First-principles data

the tungsten boride W₂B₃ (space group #63) (on the lattice of Cr2B3) was studied in r2SCAN meta-GGA, where its avg. NN distance rNN equals 1.894 Å and its average distance from the W site to its first coordination shell equals 2.217 Å.

Within r2SCAN meta-GGA, MoAu₅ intermetallic (space group #65) (remark: not the ground state; doubtful) is found to have an avg. NN distance rNN of 2.847 Å, a lattice constant b of 12.15 Å and a lattice constant c of 4.057 Å.

Mo₃Fe intermetallic (space group #223) (on the lattice of V3Fe) was studied in r2SCAN meta-GGA, where its avg. NN distance rNN equals 2.376 Å and its average of the 14 shortest interatomic distances from the Mo site equals 2.682 Å.

Co2Nb3Ge4 (space group C2/m) (on the lattice of Co2Hf3Ge4) was studied in GGA-PBEsol, where its avg. NN distance rNN equals 2.440 Å and its average distance from the Nb site to its first coordination shell equals 2.867 Å.

Within r2SCAN meta-GGA, Ga₃Ra₂BaSi₃H₃ (space group #146) (on the lattice of BaRa2Al3Si3H3) is found to have an avg. NN distance rNN of 2.154 Å and an average distance from the Ga site to its first coordination shell of 1.728 Å.

Within r2SCAN meta-GGA, the lead titanium oxide PbTi₄O₉ (space group #5) (on the lattice of PbGe4O9) is found to have an avg. NN distance rNN of 1.857 Å and an average distance from the Ti site to its first coordination shell of 1.855 Å.

ordered Mg₀.₄Cd₀.₆S (space group #119) (on the lattice of Mg2Cd3Se5) was studied in HSE06 hybrid DFT, where its avg. NN distance rNN equals 2.612 Å and its average of the 4 shortest interatomic distances from the S site equals 2.627 Å.

LaZnAl₂Ga intermetallic (space group #107) (on the lattice of LaZnAl2Si) was studied in r2SCAN meta-GGA, where its avg. NN distance rNN equals 2.637 Å and its average of the 5 shortest interatomic distances from the Ga site equals 2.579 Å.

Within GGA-PBEsol, Nb₂CoIrNi₈ intermetallic (space group #115) (+1.6% uniaxial strain along [100], other dimensions held) is found to have an avg. NN distance rNN of 2.442 Å, a shortest bond length from Nb to its first coordination sphere of 2.711 Å and a longest Nb bond length in the first coordination shell of 2.879 Å.

the uranium cadmium oxide UCdO₄ (space group #166) (+4.5% biaxial strain in the (0001) plane) was studied in r2SCAN meta-GGA (remark: doubtful: two programs disagree under PBEsol), where its avg. NN distance rNN equals 2.111 Å.

Within r2SCAN meta-GGA, ordered In₀.₇₅Ga₀.₂₅As₀.₇₅P₀.₂₅ (space group #123) (+2.4% biaxial strain in the (001) plane, other dimensions held) is found to have an avg. NN distance rNN of 2.724 Å, a shortest bond length from As to its first coordination sphere of 2.641 Å and a longest As bond length in the first coordination shell of 2.906 Å.

AlSc₄SiNO₈ (space group #14) (on the lattice of Y4AlSiNO8) was studied in GGA-PBEsol, where its avg. NN distance rNN equals 1.863 Å and its average distance from the Sc site to its first coordination shell equals 2.309 Å.